Simulation summary

We ran PBEsol on r2SCAN+rVV10 geometries on paired Si_Hf and V_O at the 180° DW on (010) in o-HfO2 (Pca2_1) (with the tetragonal pattern kept and the polar layers in register, charge 0, defect at (0, 0, 0) and (0.25, -0.25, 0.25) of the non-polar parent's cell, 3-fold O site, one defect per 53 Å² of wall, wall moving with oxygen staying in its cation tetrahedron) (remark: not checked against measurements; the defect partly reverses its neighbours; the wall slides freely from some places; only estimated from the clean wall's barrier) and found that its maximum cumulative energy rise as the domain wall passes the defect, easier direction is 1.030 eV and its largest overall uphill energy for the domain wall to get past the defect, harder of the two directions is 1.420 eV.